{"compound": "CaIrO3", "space_group": "Cmcm", "system": "at 16 GPa", "method": "DFT (PBEsol)", "spin polarization near the Fermi level [%]": -6.67}
{"compound": "AuScSeTe", "space_group": "P3m1", "system": "external pressure of 2 GPa", "method": "DFT (PBE)", "cell volume per atom [Å³ per atom]": 27.6}